DFT results

crystal & space group & functional & result \\
\hline
Rb2TeO3 & C2/m & HSE & formation enthalpy -1.46 eV per atom \\
Cs2LiLuBr6 & Fm-3m & HSE & theoretical band gap 5.63 eV \\
K4BeP2 & R-3m & r2SCAN+rVV10 & density 1.71 g/cm^3; energy above the convex hull of competing phases -55 meV atom⁻¹; atomization energy per atom 2.61 eV per atom \\
Cs2KLuCl6 & Fm-3m & HSE & theoretical band gap 6.67 eV \\
HgBeTe2 & I-42d & r²SCAN & clamped-ion dielectric permittivity ε(∞) 9.52; minimum optical phonon frequency at q = 0 33 cm⁻¹; max. Gamma-point phonon frequency (incl. LO/TO splitting) 446 cm⁻¹; Pekar factor 1/ε_∞ − 1/ε_0 0.0390 \\
ScOBr & C2/m & r2SCAN+D4 & electron band mass 2.84 m_e \\
Mg2Zn3SeS4 & I-4m2 & HSE & theoretical band gap 3.53 eV \\
ZnZrF6 & Fm-3m & r²SCAN & density 3.44 g/cm^3; energy above the convex hull of competing phases 19 meV atom⁻¹; atomization energy per atom 5.04 eV per atom \\